Calculated properties

crystal	space group	case	functional	remark	result
wurtzite AlN	No. 186	Ti_{Al}-S_{N}, charge 0, spin 1, about C3v symmetry, nucleus: Ti with 4 N at 2.04 to 2.42 Å and 1 S at 2.35 Å, part of the defect and with the most spin	DD-PBE0 on HSE06 geometries	not checked against measurements	quadrupole coupling eQVzz/h of ⁴⁷Ti -0.44 MHz
rutile TiO2	No. 136	Va_{O}-Mg_{Ti}, charge -1, spin 1/2, about C1 symmetry, nucleus: Ti with 6 O at 1.91 to 2.03 Å, 3.53 Å from the atom with the most spin, mean of 2 alike	DD-PBE0 on HSE06 geometries	not checked against measurements	quadrupole coupling eQVzz/h of ⁴⁷Ti -13.7 MHz
HfO2	Pca21	Ti on Hf's site next to a vacancy of O, charge -1, spin 1/2, on the O site with 4 Hf at a mean 2.18 Å, about C1 symmetry, nucleus: Ti with 6 O at 1.99 to 2.56 Å, part of the defect and with the most spin	PBEsol on HSE06 geometries	not checked against measurements; the electron may be partly the host's own	quadrupole coupling eQVzz/h of ⁴⁷Ti 28.3 MHz
antiferrodistortive SrTiO3	-	Tc_{Ti}, charge +2, spin 1/2, about C1 symmetry, nucleus: Ti with 6 O at 1.89 to 2.01 Å, 3.94 Å from the atom with the most spin	DFT-HSE06	not checked against measurements; some of the distortion may be the host's own	quadrupole coupling eQVzz/h of ⁴⁷Ti 11.9 MHz; field-gradient asymmetry η 0.74